Simulation summary

[r2SCAN] orthorhombic La2Co3 (Cmce): mean interband ε2 from 800 to 2500 nm = 37
[r2SCAN] hexagonal AlTi4N2S (P-6m2): mean interband ε2 from 800 to 2500 nm = 33
[r2SCAN+rVV10] orthorhombic Y4AlSe2 (Cmcm): mean interband ε2 from 800 to 2500 nm = 22
[r2SCAN] orthorhombic Pd6Ag5Te (Immm): mean interband ε2 from 800 to 2500 nm = 42
[r2SCAN] orthorhombic Ta3AlB4 (Pmmm): mean interband ε2 from 800 to 2500 nm = 29
[r2SCAN] rhombohedral Ta2V3Mo (R-3m): mean interband ε2 from 800 to 2500 nm = 38
[r2SCAN+rVV10] CaLa2InN (P4/mmm): mean interband ε2 from 800 to 2500 nm = 17
[r2SCAN] tetragonal LaPtGa2Si (I4mm): mean interband ε2 from 800 to 2500 nm = 35
[r2SCAN] cubic YSc6S8 (Fm-3m): mean interband ε2 from 800 to 2500 nm = 4.6
[r2SCAN] tetragonal SrNbNiAs2 (I-4m2): mean interband ε2 from 800 to 2500 nm = 10
[r2SCAN] Y2Zn2In3 (Cmcm): mean interband ε2 from 800 to 2500 nm = 33
[r2SCAN] orthorhombic SrPd6Si6 (Ibam): mean interband ε2 from 800 to 2500 nm = 33